## Hf(N(CH3)2)3(NH) on an Hf/N-terminated HfN(100) slab
rev-vdW-DF2 results
shortest Hf–N bond length between adsorbate and surface: 2.31 Å
shortest Hf-Hf bond length at the adsorbate/surface interface: 3.19 Å
shortest N–Hf bond length between adsorbate and surface: 2.09 Å
longest Hf-N bond length in the adsorbate: 2.33 Å
longest C-N bond length in the adsorbate: 1.47 Å